Formula & Space group & System & Functional & Remark & Result \\
\hline
Si–N bond cleavage by F⁻ in the silicon nitride cluster model SiF3-NHSiH3 in aqueous solution & - & 6 additional explicit water molecules, 1 M etchant, associative mechanism & LC-ωPBE-D3(BJ)/SMD//B3LYP-D4 & this method missed its lab check; another path, with a much lower barrier, may be taken instead; ωB97M-V's Si-N barriers are far below those from measured etch rates & Gibbs energy barrier at 25 °C (largest rise from the reactants or any minimum reached first) 28.7 kJ/mol; log10 of the Eyring rate per bond in s⁻¹ (25 °C, 1 mol/L of etchant) 7.8 \\
gallium arsenide (GaAs) & F-43m, cubic & substitutional Mg on the Ga site at the Ga-core vacancy-type Frank partial, b = 1/3⟨111⟩, line direction ⟨110⟩, stacking fault on (111), lowest-energy core structure found, one defect per 16.0 Å of dislocation line & r2SCAN & this method missed its lab check in Si; includes the potential of a charged line, which depends on the cell & binding energy to the dislocation (positive if they attract, Fermi level 0.09 eV above the valence band) 0.68 eV; binding energy to the dislocation (positive if they attract, Fermi level 0.85 eV above the valence band) 0.68 eV \\
NiAl & Pm-3m & He migration by the interstitial mechanism & r2SCAN + harmonic transition-state theory & not checked against measurements; rough, as the barrier is comparable to kT; most of the impurity would be trapped at vacancies, so a measured diffusivity would be lower & log10 of the diffusivity in m²/s (100 °C) -7.3; log10 of the diffusivity in m²/s (400 °C) -7.1; log10 of the diffusivity in m²/s (800 °C) -7.0; activation energy of diffusion (Arrhenius slope at 400 °C) 0.04 eV; log10 of the diffusion prefactor D0 in m²/s (400 °C) -6.8 \\
hydroxylated wurtzite ZnO(0001), with 5.6 bridging OH per nm² & - & B atom (bonded to 3 Cl, and to O of the surface) of intact adsorbed BCl3, coverage 0.92 per nm² & r2SCAN ΔSCF on r2SCAN+rVV10 geometries & not checked against measurements; the slab has an unscreened polarization field; at best metastable, as a reacted form is lower; a bond of the surface opens & core-level B 1s binding-energy shift (relative to B bonded to 3 Cl in gaseous BCl3) -4.60 eV; initial-state part of the B 1s shift (relative to B bonded to 3 Cl in gaseous BCl3) -3.24 eV; final-state (screening) part of the B 1s shift (relative to B bonded to 3 Cl in gaseous BCl3) -1.36 eV \\